A (100)-oriented surface of TiVN (titanium vanadium nitride) (P4/nmm) (t_film = 6.0 Å) was studied in r2SCAN, where its density of states within about 0.2 eV of the Fermi level equals 0.709 states/eV per atom.